Computed values

gaseous Nb(SiH3)F4⁺, doublet, rearranged, cation of: tetrafluoro(silyl)niobium by ωB97X-D3(BJ) -> Nb–Si distance 3.799 angstrom, smallest Nb–F separation 1.821 angstrom
elementary step cyclo[C(C(C)(CH2))CCC(CH3)(O)CHCH]* + O* -> cyclo[C(C(C)(CH))CCC(CH3)(O)CHCH]* + OH* on the Ru(10-11) surface by RPBE//rev-vdW-DF2 (remark: not checked against measurements) -> ΔEr (each adsorbed species calculated separately) 0.78 eV
monoclinic HfO2 (P21/c, #14), Si_Hf-S_O complex, charge 0, at a 4-fold site of O, C1 symmetry, local vibrational mode: the only one, mainly a stretch of O-Si by r2SCAN (remark: its lab check passed, but had no case like this; may lie within the host's longitudinal optical band) -> mode frequency (harmonic) 851 cm-1, harmonic LVM frequency ω with ³⁰Si instead of ²⁸Si as the defect Si atom 845 cm-1
Co2ZrSi2 (I4/mmm, #139), r2SCAN structure by LAK + Boltzmann transport with a constant mean free path (remark: the same calculation in r2SCAN missed its lab check) -> low-field Hall coefficient R0 for H ∥ a at T = 295 K 0.307 ×10⁻¹⁰ m³/C, normal Hall coefficient at 295 K in a weak magnetic field parallel to c (negative for n-type conduction) 0.133 ×10⁻¹⁰ m³/C, low-field ordinary Hall constant at 295 K, averaged over field directions (positive if hole-like) 0.249 ×10⁻¹⁰ m³/C
asymmetric high-angle Σ27 GB in fcc Rh (35.4°) with (1 -4 1) and (-11 -4 5) terminating planes and interstitial C, site ranked 117 of 129 from the most stable by a learned potential, 1.09 solute atoms per nm² by r2SCAN (remark: not checked against measurements) -> solute energy relative to that at its most favourable site in bulk Rh (negative values indicate a segregation tendency) 0.71 eV
HfO2 (polar orthorhombic Pca2₁) doped with Be on 9.38% of the cation sublattice and charge-balanced by vacancies on 4.69% of O sites, stress-free, one quasi-random Hf29Be3O61 cell, single domain, axis 1 the long one and 3 along the polarization as counted from fluorite by r2SCAN+rVV10 (remark: not checked against measurements; the polar phase is strongly distorted; a more distorted form of the stress-free polar phase is lower) -> stiffness matrix element C44 68 GPa, stiffness matrix element C55 62 GPa, stiffness matrix element C66 87 GPa
N on O's site in free-standing monolayer SnO by HSE06 (remark: such values missed their lab check) -> (+1/0) CTL above the VBM 0.47 eV, (+1/0) CTL below the CBM 3.52 eV, ε(+1/0) − E_vac -5.63 eV, (0/-1) CTL above the VBM 1.38 eV, (0/-1) CTL below the CBM 2.61 eV, ε(0/-1) − E_vac -4.72 eV
oxygen vacancy near the Al2O3/Al0.25Ga0.75N(0001) interface, 1.1 Å into the amorphous Al2O3 from interface 2, the N face, (000-1), of Al0.25Ga0.75N against Al2O3, at a site bonded to 3 Al by HISS (remark: one site in one model; a metastable level in HSE06; a nearby site is lower; a lower state of another sort isn't counted; the defect moves or rebonds away from this site; a lower structure may be missing; the same calculation in HSE06 missed its lab check) -> ε(+2/+1) − E_VBM, Al0.25Ga0.75N 2.30 eV
gas-phase reaction GaMe2(OtBu) → GaMe2(OH) + Me2C=CH2 by CCSD(T)//PBE0-D3(BJ) (remark: not checked against measurements) -> one-step activation enthalpy at 298 K 255.3 kJ mol⁻¹
TiN (100), bare, reaction [C2H3O2]* + Mo(NtBu)2(NMe2)2 → NMe2* + [C2H3O2]Mo(NtBu)2(NMe2)* (Mo(NtBu)2(NMe2)2 = bis(tert-butylimido)bis(dimethylamido)molybdenum) at a full inhibitor layer of acetic acid (bound by AcOH → C2H3O2* + ½ H2; 5.6 per nm²), 1.78 nm² cell, gas at 10 Pa by transition-state theory on optB88-vdW//r2SCAN+rVV10 (remark: not checked against measurements; from a constrained structure, not a true saddle; its electronic state is in doubt; the final products' energy is unknown; with estimated vibrations) -> log10 of the net rate per site in s⁻¹ at 150 °C, for this reaction in the absence of competing ones -45.1, log10 of the net rate per site in s⁻¹ at 250 °C, for this reaction in the absence of competing ones -37.9, log10 of the net rate per site in s⁻¹ at 350 °C, for this reaction in the absence of competing ones -32.9
t-phase (P42/nmc) ZrO2 containing 12.5 at.% Y on a cation basis and compensating V_O on 3.12% of the O sites, with Y successively filling adjacent cation planes parallel to (001) of the polar phase, stress-free, Zr28Y4O62 cell by r2SCAN -> pseudocubic lattice parameter, shortest axis 5.140 angstrom, middle pseudocubic lattice parameter 5.152 angstrom, longest cell edge in the pseudocubic setting 5.177 angstrom
beta-Ga2O3 (C2/m, #12), W_Ga, charge +2, spin 1/2, on the Ga site with 6 O at a mean 2.00 Å, about Cs symmetry, nucleus: W with 6 O at 1.91 to 2.07 Å, part of the defect and with the most spin by r2SCAN on HSE06 geometries (remark: transition-metal guests' couplings missed their lab check; the orbital term is left out, and may be large; the isotropic part lacks core polarization; in a test radical the isotropic part was over 25% off the all-electron value) -> axial part b of the tungsten-183 hyperfine interaction (A∥ = a_iso + 2b) -30.6 MHz
gas-phase electron-impact dissociative ionization NbF4(NCO) + e⁻ → NCO⁺ + NbF4 + 2e⁻ by PBE0-D3(BJ)//ωB97X-D3(BJ) (remark: not checked against measurements) -> Eth (thermochemical, 0 K) 15.55 eV
electron-impact fragmentation of GeH(CF3) gas into a rearranged Ge(CF3)⁺ cation and the atomic anion H⁻ by r2SCAN-D4//ωB97X-D3(BJ) (remark: not checked against measurements) -> Eth (thermochemical, 0 K) 9.54 eV
the reaction AlH3F* → AlH2F* + H* on Al-terminated RuAl(100) by harmonic transition-state theory on optB88-vdW//rev-vdW-DF2 (remark: the same calculation in rev-vdW-DF2 missed its lab check on barriers) -> lg(k_fwd/s⁻¹) at 200 °C 4.4, lg(k_fwd/s⁻¹) at 300 °C 6.1, lg(k_fwd/s⁻¹) at 400 °C 7.3, 300 °C reverse rate constant per site at unit coverages, log10(k/s⁻¹) 9.8
amorphous InGaZnO_x (In/Ga/Zn molar ratio 3/1/2), H atom (neighbours Ga at 1.60 Å (which has 3 O), In at 2.26 Å (4 O); nearest O at 2.54 and 2.56 Å; H at 1.98 Å) at an O vacancy holding two H (charge +2; as one H on metal and a hydroxyl; the missing O was bonded to 2 In and 1 Ga; nearest metals Ga at 1.8 Å, In at 2.2 Å, In at 2.4 Å, Ga at 3.4 Å and Zn at 3.5 Å) by HSE06 on r2SCAN geometries (remark: such values missed their lab check, which had only other elements; a learned potential made the glass) -> ²H quadrupole coupling C_Q (eQV_zz/h) 0.070 MHz, electric-field-gradient (EFG) asymmetry η 0.18
SiO2, struck O lattice atom, α-quartz structure, bonded to 2 Si, 180-atom cell at 0 K, kicked along [-0.37 -0.63 1 -0.83], 23° from pointing at a bonded neighbour, on a line that passes 0.6 Å from the Si atom 1.5 Å ahead, one trajectory after a recoil of 35.7 eV by PBEsol on r2SCAN geometries (remark: not checked against measurements) -> trajectory maximum of E_pot − E_pot(perfect crystal) 23.43 eV
amorphous InGaZnO_x (In/Ga/Zn molar ratio 5/1/6), Ga atom (with a share of the trapped electrons; neighbours O at 1.86, 1.89 and 1.90 Å; nearest metal In at 2.59 Å; 1.49 Å from the defect) at an O vacancy (charge 0; the missing O was bonded to 2 In and 1 Ga; nearest metals Ga at 1.5 Å, In at 1.8 Å, Zn at 3.2 Å, In at 3.3 Å and Zn at 3.4 Å) by HSE06 ΔSCF on r2SCAN geometries (remark: not checked against measurements; a learned potential made the glass; includes a lasting rearrangement of the glass) -> ΔEB(Ga 2p) with respect to the pristine-film Ga average -0.44 eV
the aqueous oxidation of the Si-As bond of Si(OH)3-AsH2 (a cluster model of arsenic-doped silicon) by HO2⁻, 3 further explicit waters, etchant at 1 mol/L, multistep oxidation by LC-ωPBE-D3(BJ)/SMD//B3LYP-D4 (remark: this method missed its lab check) -> overall free-energy barrier ΔG‡ (25 °C, largest climb from the reactants or any earlier minimum) 60.4 kJ mol⁻¹, common logarithm of the transition-state theory (TST) rate per bond per second in 1 molar etchant at 25 °C 2.2
ZnSe, Al_i by r2SCAN with HSE06 band edges (remark: a lower state may be missing; the guest may have taken a host atom's site) -> ZPL energy for hole capture by the +1 charge state 1.22 eV, E_rel (h⁺ capture at q = +1) 0.45 eV, mean energy of the phonons coupled to hole capture by a centre of charge +1 32 meV, lower-bound Huang-Rhys factor for capture of a hole by the defect with charge +1 13.9, classical hole capture barrier (q = +1) 0.33 eV, FWHM at room temperature of the luminescence from hole capture by a centre of charge +1 0.38 eV
gaseous Ni(CO)3(PMe3), name: tricarbonyl(trimethylphosphine)nickel by B2GP-PLYP-D3(BJ)//ωB97X-D3(BJ) (remark: not checked against measurements; the double hybrid and the other functionals disagree; spin-contaminated; the ion is at best metastable; a dipole-bound anion wouldn't show in this basis) -> adiabatic electron affinity -1.35 eV
the 180° domain wall on (010) in polar orthorhombic (Pca21) Hf0.929Y0.036Nb0.036O2, with the tetragonal pattern reversed and the polar layers in register, which is locally Pbca, one random arrangement of 168 sites by r2SCAN on r2SCAN+rVV10 geometries (remark: not checked against measurements) -> domain wall formation energy (DWE) -35 mJ/m²
conversion of the ring species cyclo[C(CHCH)CHCHCHCH]* to cyclo[C(CCH)CHCHCHCH]* with release of H* onto Mo(110) by rev-vdW-DF2 (remark: not checked against measurements) -> ΔEr (each adsorbed species calculated separately) -0.39 eV
gaseous Ru(EtCp), name: (ethylcyclopentadienyl)ruthenium by ωB97M-V//ωB97X-D3(BJ) (remark: a ground state's spin is unsure) -> energy change of the anion on relaxation from the neutral geometry -0.01 eV
isolated neutral Sn–W atom pair, lowest electronic state found, relative to the separate atoms by scalar-relativistic Hartree-Fock (remark: not checked against measurements; lacks spin-orbit coupling, which matters here) -> interatomic potential at 1.8 Å 11.81 eV, interatomic potential at 2 Å 5.039 eV, interatomic potential at 2.2 Å 1.895 eV, interatomic potential at 2.4 Å 0.487 eV
amorphous InGaZnO_x (In/Ga/Zn molar ratio 2/1/3), Zn atom (bonded to 3 O at 1.85 to 2.09 Å), defect-free, quenched sample 1 by HSE06 on r2SCAN geometries (remark: such values missed their lab check; a learned potential made the glass; the sign means little, as η is near 1) -> ⁶⁷Zn NQCC (C_Q) -47.3 MHz
gas-phase reaction RhCl(CO)2 → Rh(CO)2 + Cl by PBE0-D3(BJ) (remark: not checked against measurements) -> bond dissociation enthalpy, ΔH_298 359.6 kJ mol⁻¹, ΔS_rxn at 298 K and 1 bar 134 J/(mol K)
gaseous Ti(SMe)4⁻, doublet, anion of: tetrakis(methanethiolato)titanium by ωB97X-D3(BJ) -> Hirshfeld charge on Ti 0.23 e, least positive Hirshfeld charge on one methanethiolato ligand -0.32 e, most positive Hirshfeld charge on one methanethiolato ligand -0.31 e, Hirshfeld Nα − Nβ for the Ti atom 0.89, lowest Hirshfeld spin population on one methanethiolato ligand 0.02, highest Hirshfeld spin population on one methanethiolato ligand 0.03
gaseous CF3CH2I, name: 1,1,1-trifluoro-2-iodoethane by binary-encounter-Bethe (BEB) theory on Hartree-Fock orbitals with an ωB97M-V threshold (remark: not checked against measurements) -> total ionization cross section at an incident electron energy of 10 eV 0.0618 Å², total ionization cross section at an incident electron energy of 12 eV 0.890 Å², total ionization cross section at an incident electron energy of 15 eV 2.08 Å², total ionization cross section at an incident electron energy of 20 eV 3.96 Å², total ionization cross section at an incident electron energy of 30 eV 7.19 Å², total ionization cross section at an incident electron energy of 50 eV 10.2 Å²
one Sb atom on free-standing monolayer 1H-MoSe2 with a vacancy of one Mo and three of its Se neighbours (cut from the upper face) by rev-vdW-DF2 on r2SCAN+rVV10 geometries (remark: the same calculation in r2SCAN+rVV10 missed its lab check) -> binding energy at the global-minimum site with respect to the free atom, positive if bound 2.94 eV, transition-state energy relative to the isolated atom, for passage through the sheet -1.99 eV, ΔE_min (ref. adatom on pristine sheet) -2.59 eV, energy at the through-sheet saddle point with respect to an adatom on the defect-free sheet -1.64 eV
dissociative electron capture by OsH to give Os + H⁻ in the gas phase by PBE0-D3(BJ)//ωB97X-D3(BJ) (remark: not checked against measurements) -> Eth (thermochemical, 0 K) 2.06 eV
freestanding Hf0.5Zr0.5O2 membrane with (100) faces and 2 cation layers, derived from the polar oIII polymorph (Pca2_1), polar axis c, Hf and Zr in alternate planes, bare, faces named by its polarization as cut by one-shot HSE06 on r2SCAN+rVV10 orbitals and geometries (remark: not checked against measurements) -> E_rel of the parent crystal (reference: bulk monoclinic P21/c) 66.1 meV per cation